{"formula": "Hg2TeO4", "sg": "C2/c", "xc": "r²SCAN+rVV10", "⟨V_Bader⟩(Hg) [Å³]": 26.0, "⟨V_Bader⟩(Te) [Å³]": 8.7, "⟨V_Bader⟩(O) [Å³]": 13.8}
{"formula": "BaAs2O6", "sg": "P6_3/mcm", "xc": "r2SCAN meta-GGA", "energy spacing of the two uppermost valence bands [eV]": 0.00}
{"formula": "C5H4CoNO3P", "sg": "P2_1/c", "xc": "r²SCAN+rVV10", "stiffness coefficient c44 [GPa]": 17.2, "stiffness coefficient c55 [GPa]": 14.1, "stiffness coefficient c66 [GPa]": 17.2, "stiffness coefficient c15 [GPa]": -10.4, "stiffness coefficient c25 [GPa]": -5.4, "stiffness coefficient c35 [GPa]": -2.7}
{"formula": "Nb3In", "sg": "P4/mmm", "xc": "r2SCAN meta-GGA", "ρλ figure of merit along the worst transport axis [×10⁻¹⁶ Ω m²]": 23.2}
{"formula": "Zr4PtN2", "sg": "Cmcm", "xc": "r2SCAN meta-GGA", "N_4d(EF) of Zr in states/(eV·Zr atom)": 0.62, "N_5d(EF) of Pt in states/(eV·Pt atom)": 0.36, "N_2p(EF) of N in states/(eV·N atom)": 0.092}
{"formula": "Ba2CaCuMn2F14", "sg": "C2/c", "xc": "r²SCAN+U", "volume [Å³ per atom]": 13.7}
{"formula": "Y2Sc4Ga3C3", "sg": "C2/c", "xc": "r2SCAN meta-GGA", "volume [Å³ per atom]": 17.9}
{"formula": "Y3Ni8Ga", "sg": "R3m", "xc": "r2SCAN meta-GGA", "minimum Ni–Ni interatomic distance [angstrom]": 2.43, "shortest Ni–Ga distance [angstrom]": 2.66, "shortest Y–Ni distance [angstrom]": 2.77}
{"formula": "K4MnMo4O15", "sg": "P-3", "xc": "r²SCAN+U", "CBM effective mass [m_0]": 47.00}
{"formula": "KSrPtO3", "sg": "C2/m", "xc": "r2SCAN meta-GGA", "volume [Å³ per atom]": 16.1}
{"formula": "Li3BP2O8", "sg": "P-1", "xc": "r2SCAN meta-GGA", "stiffness coefficient c11 [GPa]": 116, "stiffness coefficient c12 [GPa]": 52.7, "stiffness coefficient c13 [GPa]": 54.6, "stiffness coefficient c22 [GPa]": 120, "stiffness coefficient c23 [GPa]": 40.7, "stiffness coefficient c33 [GPa]": 151}
{"formula": "Zr2TiO6", "sg": "P4_2/mnm", "xc": "r2SCAN meta-GGA", "bulk modulus [GPa]": 220}